Calculated properties

LiMg₁₄InSe₂S₁₄ (P4/mmm, No. 123); hybrid DFT (HSE06); net magnetization 0.00 μ_B/atom